{"compound": "TaWMo2Co12", "space_group": "P-6m2", "system": "ε_biax = -1% in the (0001) plane", "method": "DFT-PBEsol", "average DOS within approximately ±0.4 eV of the Fermi level [states/eV per atom]": 0.900, "spin polarization ratio near the Fermi energy [%]": -2.49, "highest spin moment of any atom [μB]": 0.246, "strain energy [meV per atom]": 4.406, "mean in-plane stress σ_∥ (positive = tensile) [GPa]": -6.252}
{"compound": "Cu2ZnSnSe2Te2", "space_group": "C2", "system": "under uniaxial strain of +1.5% in the [001] direction", "method": "DFT-r2SCAN", "volume [Å^3/atom]": 25.9}
{"compound": "LiH3N3C3O3Cl", "space_group": "R3m", "method": "MACE-MPA-0 (machine-learned potential)", "C11 [GPa]": 64.26, "C12 [GPa]": 49.47, "C13 [GPa]": 2.04, "C33 [GPa]": 15.39, "C44 [GPa]": -1.17}
{"compound": "TaTi3Al8", "space_group": "Cm", "method": "rev-vdW-DF2", "average DOS within approximately ±0.4 eV of the Fermi level [states/eV per atom]": 0.442}
{"compound": "ordered Si0.5Sn0.5", "space_group": "P63mc", "system": "ε_biax = +3% in the (0001) plane, all other strains zero", "method": "PET-OMAD-S (machine-learned potential)", "remark": "without LO-TO splitting", "highest-frequency Γ mode without LO–TO splitting [cm^-1]": 315}
{"compound": "KCdCO3Cl", "space_group": "P-6m2", "method": "DFT (LDA)", "calculated minimum direct band gap [eV]": 1.392}
{"compound": "Ag3AuZn", "space_group": "C2/c", "method": "PET-OMat-S (machine-learned potential)", "formation energy from the elements [eV atom⁻¹]": -0.08}
{"compound": "SrNi2Si2", "space_group": "I4/mmm", "method": "SevenNet-0 (machine-learned potential)", "formation energy from the elements [eV atom⁻¹]": -0.59}
{"compound": "AgSn", "space_group": "P6/mmm", "method": "DFT-r2SCAN", "remark": "doubtful", "average DOS within approximately ±0.2 eV of the Fermi level [states/eV per atom]": 0.404}
{"compound": "TiCrNi6", "space_group": "Pmm2", "method": "DFT-PBEsol", "net magnetization [Bohr magnetons per atom]": 0.00}
{"compound": "MgRh4Ga3", "space_group": "R-3m", "system": "at 8 gigapascals", "method": "DFT-PBEsol", "a-axis length [Å]": 4.199, "lattice parameter c [Å]": 20.54, "crystal density [g/cm3]": 10.25, "mean nearest-neighbour (NN) spacing [Å]": 2.533, "mean distance between the Rh site and its first-shell neighbors [Å]": 2.670}
{"compound": "CrIr3", "space_group": "P63/mmc", "system": "under uniaxial strain of +0.75% in the [0001] direction", "method": "DFT (LDA)", "average DOS within approximately ±0.2 eV of the Fermi level [states/eV per atom]": 0.826, "highest spin moment of any atom [μB]": 0.000}
{"compound": "Sc5GaN6", "space_group": "C2/m", "system": "ε_biax = +2% in the (001) plane", "method": "DFT-PBEsol", "remark": "doubtful: the gap is so narrow that the bands may be inverted", "harmonic average of the effective mass of holes over crystal directions [m_e]": 0.400}
{"compound": "PbCdSe2", "space_group": "P4/mmm", "method": "DFT-r2SCAN", "formation energy from the elements [eV atom⁻¹]": -0.60}
{"compound": "AuAgGe4P4", "space_group": "P2/c", "method": "PET-OMat-S (machine-learned potential)", "lowest zone-center optical phonon frequency (negative if imaginary) [cm^-1]": 23.42}
{"compound": "CsNaCd2P2", "space_group": "P4mm", "method": "B3PW91", "calculated minimum direct band gap [eV]": 1.366}
{"compound": "V2MoO8", "space_group": "Cmm2", "method": "v2-sregTM", "calculated E_g [eV]": 0.92}
{"compound": "Pd2SnSb", "space_group": "Amm2", "method": "DFT-r2SCAN", "remark": "doubtful: it includes the strain energy of another functional's geometry", "formation energy from the elements [eV atom⁻¹]": -0.36}
{"compound": "Y6WO12", "space_group": "R-3", "system": "under uniaxial strain of -1% in the [0001] direction", "method": "DFT-PBEsol", "strain energy [meV per atom]": 1.000, "uniaxial stress σ (positive in tension) [GPa]": -2.252}
{"compound": "InAl3STe5", "space_group": "Cm", "method": "rVV10", "formation energy from the elements [eV atom⁻¹]": -0.45}
{"compound": "ScCl3", "system": "sheet", "method": "DFT-r2SCAN", "electron affinity [eV]": 4.18}
{"compound": "Ti5MoRu4", "space_group": "P4/mmm", "method": "MACE-MPA-0 (machine-learned potential)", "incompressibility [GPa]": 209}
{"compound": "InGa3Al2N6", "space_group": "R3", "method": "PET-OMat-S (machine-learned potential)", "remark": "without LO-TO splitting", "highest-frequency Γ mode without LO–TO splitting [cm^-1]": 704}
{"compound": "Ba3SiO", "space_group": "Pm-3m", "method": "revTPSS", "volume [Å^3/atom]": 30.6}